Calculated properties

Formula	Symmetry	Method	Result
tetragonal Ni₄ZnGa₃	P4/mmm	r²SCAN	absolute value of the nuclear quadrupole coupling constant of zinc 0.614 MHz; highest NQR transition frequency for Zn 0.184 MHz
LiMnIn2Cl5	Cmc21	r2SCAN+U+rVV10	electron effective mass mn* (density of states) 1.5 m0; electron effective density of states (Nc) at 300 K 4.5e+19 cm⁻³; energy of the next same-spin conduction band above the lowest conduction band 0.34 eV; hole eff. mass 1.3 m0; density of states effective mass of holes 1.9 m0; effective density of states in the valence band at 300 K 6.7e+19 cm⁻³
orthorhombic ZrNiRhCu	Pmmm	r²SCAN	bulk elastic modulus 186 GPa
tetragonal MnPd₂Cu	I4/mmm	r²SCAN	Mn 3d orbital occupancy per atom 5.4; EF-referenced center of mass of the occupied Mn 3d partial DOS -3.03 eV; Pd 4d orbital occupancy per atom 9.5; EF-referenced center of mass of the occupied Pd 4d partial DOS -2.89 eV; Cu 3d orbital occupancy per atom 9.8; EF-referenced center of mass of the occupied Cu 3d partial DOS -2.24 eV